Simulation summary

We ran rev-vdW-DF2 on the reaction Mo((CH3)3CN)2(N(CH3)2)2* → Mo((CH3)3CN)2(N(CH3)2)* + N(CH3)2* on Mo(110) (remark: this method missed its lab check) and found that its activation barrier relative to the adsorbed reactant is 0.71 eV and its apparent activation energy relative to the gas-phase reactant is -3.97 eV.
When CHCHC* → CHC* + CH* on Ru(101̄5) is calculated with r2SCAN+rVV10//rev-vdW-DF2 (remark: the same calculation in rev-vdW-DF2 missed its lab check), the activation barrier relative to the adsorbed reactant is 1.35 eV.
When CH₂CHN* → CHCHN* + H* on Al/Ni-terminated NiAl(110) is calculated with optB88-vdW//rev-vdW-DF2 (remark: the same calculation in rev-vdW-DF2 missed its lab check), the activation barrier relative to the adsorbed reactant is 0.86 eV.
When Rh(cyclo[C(CHCH₃)CHCHCHCH])(chd)* → Rh(chd)* + cyclo[C(CHCH₃)CHCHCHCH]* on Rh(111) (chd: 1,3-cyclohexadiene) is calculated with rev-vdW-DF2 (remark: this method missed its lab check; the barrier may be far too high, as the path may not begin at the reactant's lowest pose; the saddle is mainly another motion than the bond's breaking), the activation barrier relative to the adsorbed reactant is 0.67 eV.
When the reaction CH3C(CH)CH* → CH3CCH* + CH* on Si-terminated Mo3Si(110) is calculated with rev-vdW-DF2 (remark: this method missed its lab check), the activation barrier relative to the adsorbed reactant is 1.07 eV.